DFT results

crystal; space group; system; method; remark; result
D022 niobium trialuminide; -; Cd-for-Al substitution (site 2 of 2), 1 of 27 replaced; HSE06; -; electronic DOS in a window of about ±0.4 eV centered on the Fermi energy 0.178 states/eV per atom
Mn₃Fe₂Co; -; (010)-oriented film, slab thickness of about 8 Å, indexed in the ordered cell, Mn atoms nearest the surface replaced with Ni; PBEsol; doubtful: the cells may be in different spin or electronic states, so their differences needn't come from the stated change; "spin polarization around the Fermi energy -16.88 %; largest local spin magnetic moment μ_spin 2.964 μ_B"
ordered Sn₀.₀₆₂₅Ge₀.₅₆₂₅Si₀.₃₇₅; R3m, no. 160; neutral Ge vacancy (site 5 of 9), 48-atom simulation cell; HSE06; -; theoretical energy gap between occupied and unoccupied states 0.000 eV
TaP; I41md; (100) surface, 8.3 Å film; r²SCAN+SOC; doubtful: it includes the strain energy of another functional's geometry; E_surf 2.96 J/m2
AuSnSb; R3, no. 146; -; PBEsol; -; electronic DOS in a window of about ±0.4 eV centered on the Fermi energy 0.466 states/eV per atom
BaSr₃N₂FBr; P2/m, no. 10; -; HSE06; -; theoretical band-gap energy 2.63 eV
Cs₄TlCl₅; I4, no. 79; (110)-oriented surface, slab thickness = 7.6 Å; LDA; -; IP 5.28 eV
MoSTe; P6̄m2, no. 187; neutral S vacancy, 54-atom supercell, referenced to the pure elements; PET-OMat-S (machine-learned potential); doubtful: it includes the strain energy of another functional's geometry; E_f 2.92 eV
HfTaS₃Se; -; Nb-for-Ta substitution in a sheet, 1 of 6 replaced; r²SCAN; -; "length of lattice vector a 3.531 Å; b-axis lattice constant 6.153 Å; thickness between the outermost atoms 3.235 Å; ⟨dNN⟩ (dopant site, 6-fold coordination) 2.568 Å; relative variation of the area per atom 0.265 %"
ZrI2; -; Br substituting for I (site 1 of 2) in a sheet, 1 in 24; HISS; doubtful: the step to a band edge, which was taken from another method's bands, may not hold here; IP 4.52 eV
CaMgTi₂O₆; R3, no. 146; Ag-for-Mg substitution, 1 of 4 replaced; PBEsol+U; -; "cell spin magnetic moment 0.999 μ_B; largest local spin magnetic moment μ_spin 0.400 μ_B"
V₃Rh₂Pt; P4/mmm, no. 123; (110)-oriented surface, slab thickness = 7.6 Å; OFR2; doubtful: it includes the strain energy of another functional's geometry; E_surf 2.85 J/m2
Zr₃S₃Se₂Te; P3m1, no. 156; Ta-for-Zr substitution (next to 6 S), 1 of 12 replaced; r²SCAN+rVV10; -; ΔE_sub 2.55 eV
RuPS; P21/c; (001) surface, 5.4 Å film; r²SCAN; -; theoretical band-gap energy 0.00 eV
Ge₃Si₈C; P3m1, no. 156; Sn-for-Si substitution (site 5 of 8), 1 of 32 replaced; optB88-vdW; doubtful: it includes the strain energy of another functional's geometry; ΔE_sub 0.90 eV
In2CoNiSb2; -; (11-20) film, about 9 Å thick ({110} on the underlying cubic axes); HISS; -; workfunction 4.70 eV
CoPt₂Al₄; R3̄m, no. 166; (0001)-oriented surface, slab thickness = 20.3 Å; LDA; -; E_surf 1.56 J/m2
γ-trititanium pentoxide; -; -; MGGAC; -; electronic DOS in a window of about ±0.4 eV centered on the Fermi energy 0.647 states/eV per atom
MnFeCoPd; P4mm, no. 99; (110)-oriented surface, slab thickness = 5.8 Å; HSE06; doubtful: the cells may be in different spin or electronic states, so their differences needn't come from the stated change; "electronic DOS in a window of about ±0.2 eV centered on the Fermi energy 0.322 states/eV per atom; spin polarization around the Fermi energy -26.46 %; largest local spin magnetic moment μ_spin 4.273 μ_B"
Co2Pt; I41/amd; (001) surface, 5.5 Å film; PBEsol; -; workfunction 5.18 eV
Hf5Ru4Ni; P4/mmm; (110) surface, 9.0 Å film; r²SCAN+rVV10; -; workfunction 4.44 eV
Zr₂TaNbSe₄Te₄; C2/m, no. 12; -; BEEF-vdW; -; electronic DOS in a window of about ±0.4 eV centered on the Fermi energy 0.426 states/eV per atom
Rb2PdCl3I; Amm2; -; r²SCAN; -; average volume per atom 35.0 Å3/atom
manganese disulfide (MnS₂); R3̄m, no. 166; freestanding sheet, 1-layer; rev-vdW-DF2; -; "mean nearest-neighbour (NN) spacing 2.318 Å; thickness between the outermost atoms 2.702 Å; length of lattice vector a 3.262 Å"